## half-Heusler NiMnSb (F$\bar{4}$3m, cubic), at a pressure of 10 GPa
PBEsol results
magnetization M: 1.3 μB per atom
observed: NiMnSb (C1b, F-43m) at ambient pressure: saturation moment per atom = 1.34 μB